Calculated properties

free-standing (011) slab of polar orthorhombic (Pca21) ZrO2 with 8 cation layers, polar direction c, 38 Å² surface cell with 1 H⁺ attached to the negative face and 1 Cl⁻ to the positive face
functional: HSE06 on r²SCAN+rVV10 geometries
remark: not checked against measurements; sensitive to the arrangement of H; the k-mesh can miss a band edge
ionisation energy (polarization's positive face): 9.07 eV
ionisation energy (polarization's negative face): 6.28 eV
electron affinity (polarization's positive face): 4.36 eV
electron affinity (polarization's negative face): 1.57 eV
theoretical band gap (counting any surface states): 4.71 eV

wurtzite AlN co-doped with Ca (16.7% of cation sites) and Si (16.7% of cation sites), (0001)-oriented film at 0% biaxial strain, single Al32Ca8Si8N48 special quasirandom structure, monodomain
functional: r²SCAN+rVV10
remark: not checked against measurements
piezoelectric constant e33: 1.04 C/m²
piezoelectric constant e31: -0.58 C/m²
piezoelectric constant e15: -0.36 C/m²
piezoelectric constant e31,f of a clamped film: -0.93 C/m²

gas-phase reaction TiCl3(OCH2CF3) → TiCl3 + OCH2CF3
functional: a collision-limit estimate on r²SCAN-D4//PBE0-D3(BJ)
remark: not checked against measurements
log10 of an upper bound on the high-pressure rate constant in s⁻¹ (200 °C): -24.9
log10 of an upper bound on the high-pressure rate constant in s⁻¹ (300 °C): -17.2
log10 of an upper bound on the high-pressure rate constant in s⁻¹ (400 °C): -11.8

magnesium oxide (MgO), F_O-B_Mg associate, charge-state-specific ground-state geometry
functional: DFT (r2SCAN)
remark: not checked against measurements
relaxation volume (charge 0): 9.9 Å³
slope of the formation energy with tensile biaxial strain in the (001) plane (charge 0, minimum over orientations): -195 meV/%
slope of the formation energy with tensile biaxial strain in the (001) plane (charge 0, maximum over orientations): -40 meV/%
slope of the formation energy with tensile strain under uniaxial stress along [110] (charge 0, minimum over orientations): -130 meV/%
slope of the formation energy with tensile strain under uniaxial stress along [110] (charge 0, maximum over orientations): 72 meV/%

amorphous Al2O3 with 7.2 OH per nm², Cl atom (bonded to Hf; accepting an H bond from O; Cl-Hf 2.47 Å; one of 2 alike) of intact adsorbed HfCl4, coverage 0.90 per nm²
functional: r²SCAN ΔSCF on r²SCAN+rVV10 geometries
remark: its lab check passed, but had no case like this; one small patch, and a learned potential made the glass; the surface is metastable, as it has a lower form; a bond of the surface opens
core-level Cl 2p3/2 binding energy (from the vacuum level of the adsorbate-free surface, calibrated to one measured line): 202.88 eV

peroxide center from intrinsic hole trapping (q = +2) in amorphous indium-gallium-zinc oxide with a metal atom ratio of 1:1:4, avg. of sites at the VB top, EF at the CB bottom, vs. perfect film
functional: hybrid DFT (HSE06)
remark: a learned potential made the glass; not checked against measurements, and a related check on crystals missed
formation energy (charge +2): 3.43 eV

amorphous TiO2 with 4.1 OH per nm², reaction Ru(tmm)(CO)3 → Ru(tmm)(CO)2* + CO (Ru(tmm)(CO)3 = tricarbonyl(trimethylenemethane)ruthenium) at a full inhibitor layer of trimethoxy(propyl)silane (bound by Si(nPr)(OMe)3 + H* → SiC5H13O2* + CH4O; 2.0 per nm²), less one molecule per cell,, 1.46 nm² cell
functional: r²SCAN+rVV10
remark: an unconfirmed saddle; one patch of a glass that a learned potential made
reacting Ru-O distance at the transition state: 2.69 Å
reacting Ru-C distance at the transition state: 2.81 Å

ZnO (P63mc), wurtzite structure, in tension along [2-1-10], other stresses relaxed
functional: DFT (r2SCAN)
transverse strain (perpendicular to the load and to [0001], at 1% tensile strain): -0.5 %
transverse strain (perpendicular to the load and to [0001], at 2.5% tensile strain): -1.2 %
transverse strain (perpendicular to the load and to [0001], at 5% tensile strain): -2.5 %
transverse strain (perpendicular to the load and to [0001], at 7.5% tensile strain): -3.8 %
transverse strain (perpendicular to the load and to [0001], at 10% tensile strain): -5.1 %
transverse strain (perpendicular to the load and to [0001], at 12.5% tensile strain): -6.6 %